Simulation summary

- Sr2Sc2Bi2As (space group I4/mmm): r2SCAN+rVV10 orbital-resolved DOS at EF for Sr 4d (eV⁻¹ per Sr atom) 0.54, orbital-resolved DOS at EF for Sc 3d (eV⁻¹ per Sc atom) 1.71, orbital-resolved DOS at EF for Bi 6s (eV⁻¹ per Bi atom) 0.018, orbital-resolved DOS at EF for Bi 6p (eV⁻¹ per Bi atom) 0.063, orbital-resolved DOS at EF for As 4s (eV⁻¹ per As atom) 0.005, orbital-resolved DOS at EF for As 4p (eV⁻¹ per As atom) 0.077
- monoclinic V2Pd8Au (space group C2/m, #12): r²SCAN orbital-resolved DOS at EF for V 3d (eV⁻¹ per V atom) 1.53, orbital-resolved DOS at EF for Pd 4d (eV⁻¹ per Pd atom) 0.43, orbital-resolved DOS at EF for Au 5d (eV⁻¹ per Au atom) 0.19
- hexagonal Mg14SnSb (space group P-6m2, #187): r²SCAN orbital-resolved DOS at EF for Sn 5s (eV⁻¹ per Sn atom) 0.031, orbital-resolved DOS at EF for Sn 5p (eV⁻¹ per Sn atom) 0.60, orbital-resolved DOS at EF for Sb 5s (eV⁻¹ per Sb atom) 0.016, orbital-resolved DOS at EF for Sb 5p (eV⁻¹ per Sb atom) 0.30
- hexagonal Mn6Ga5 (space group P63/mmc, #194): r²SCAN orbital-resolved DOS at EF for Mn 3d (eV⁻¹ per Mn atom) 0.59, orbital-resolved DOS at EF for Ga 4s (eV⁻¹ per Ga atom) 0.039, orbital-resolved DOS at EF for Ga 4p (eV⁻¹ per Ga atom) 0.24
- monoclinic La8IrAl2 (space group C2/m, #12): r²SCAN orbital-resolved DOS at EF for La 5d (eV⁻¹ per La atom) 0.90, orbital-resolved DOS at EF for La 4f (eV⁻¹ per La atom) 0.11, orbital-resolved DOS at EF for Ir 5d (eV⁻¹ per Ir atom) 0.31, orbital-resolved DOS at EF for Al 3p (eV⁻¹ per Al atom) 0.21
- monoclinic FrTi3F9 (space group C2/m, #12): r2SCAN+U orbital-resolved DOS at EF for Ti 3d (eV⁻¹ per Ti atom) 0.93, orbital-resolved DOS at EF for F 2p (eV⁻¹ per F atom) 0.024
- rhombohedral TiCoGa (space group R3m, #160): r²SCAN orbital-resolved DOS at EF for Ti 3d (eV⁻¹ per Ti atom) 0.45, orbital-resolved DOS at EF for Co 3d (eV⁻¹ per Co atom) 0.42, orbital-resolved DOS at EF for Ga 4s (eV⁻¹ per Ga atom) 0.009, orbital-resolved DOS at EF for Ga 4p (eV⁻¹ per Ga atom) 0.17
- cubic YH3 (space group Fm-3m, #225): r²SCAN orbital-resolved DOS at EF for Y 4d (eV⁻¹ per Y atom) 0.25, orbital-resolved DOS at EF for H 1s (eV⁻¹ per H atom) 0.006
- monoclinic La3SbPN (space group P21/m, #11): r2SCAN+rVV10 orbital-resolved DOS at EF for La 5d (eV⁻¹ per La atom) 0.010, orbital-resolved DOS at EF for La 4f (eV⁻¹ per La atom) 0.003, orbital-resolved DOS at EF for Sb 5s (eV⁻¹ per Sb atom) 0.00, orbital-resolved DOS at EF for Sb 5p (eV⁻¹ per Sb atom) 0.034, orbital-resolved DOS at EF for P 3p (eV⁻¹ per P atom) 0.007, orbital-resolved DOS at EF for N 2p (eV⁻¹ per N atom) 0.002
- Nb4GeC2S (space group P-6m2): r²SCAN orbital-resolved DOS at EF for Nb 4d (eV⁻¹ per Nb atom) 0.69, orbital-resolved DOS at EF for Ge 4s (eV⁻¹ per Ge atom) 0.024, orbital-resolved DOS at EF for Ge 4p (eV⁻¹ per Ge atom) 0.29, orbital-resolved DOS at EF for C 2p (eV⁻¹ per C atom) 0.091, orbital-resolved DOS at EF for S 3p (eV⁻¹ per S atom) 0.13
- Ca6Au2NS (space group P21/c): r2SCAN+rVV10 orbital-resolved DOS at EF for Ca 3d (eV⁻¹ per Ca atom) 0.52, orbital-resolved DOS at EF for Au 5d (eV⁻¹ per Au atom) 0.033, orbital-resolved DOS at EF for N 2p (eV⁻¹ per N atom) 0.24, orbital-resolved DOS at EF for S 3p (eV⁻¹ per S atom) 0.13
- orthorhombic Ta3CAs (space group Cmcm, #63): r²SCAN orbital-resolved DOS at EF for Ta 5d (eV⁻¹ per Ta atom) 0.53, orbital-resolved DOS at EF for C 2p (eV⁻¹ per C atom) 0.086, orbital-resolved DOS at EF for As 4s (eV⁻¹ per As atom) 0.022, orbital-resolved DOS at EF for As 4p (eV⁻¹ per As atom) 0.11